We ran r²SCAN on an oxygen vacancy adjacent to aluminum replacing yttrium in cubic Y₂O₃ in Ia3̄, #206 (charge -2, on the Y site with 6 O at 2.25 to 2.33 Å, atom: Y with 5 O at 2.24 to 2.44 Å, 2.2 Å from the defect) (remark: the vacancy's electrons may be shared out unevenly) and found that its Bader charge of Y (ground state) is 1.93 e and its change in the Bader charge of Y (from the perfect crystal) is -0.27 e.